First-principles data

Task: estimate the r2SCAN with half a core hole result for an O atom (of a hydroxyl; neighbours Ga at 1.96 Å (which has 5 O), In at 2.23 Å (6 O); H at 0.971 Å; 0.97 Å from the defect) at interstitial H (charge +1; as a hydroxyl; nearest metals Ga at 2.5 Å, Ga at 2.7 Å, Ga at 2.7 Å, In at 2.7 Å and Ga at 3.3 Å) in amorphous indium-gallium oxide (1:2 In:Ga) (broadened by 1 eV, energy scale aligned to the experimental peak of ZnO) (remark: such values missed their lab check; a learned potential made the glass).
Answer: onset of the O K-edge absorption (where the cross-section reaches 0.25 Mb) 533.91 eV, centroid of the O K-edge absorption (over 528 to 548 eV) 540.11 eV, peak energy of the O K-edge absorption (1st of 3 peaks) 535.9 eV, peak energy of the O K-edge absorption (2nd of 3 peaks) 538.7 eV and peak energy of the O K-edge absorption (3rd of 3 peaks) 542.8 eV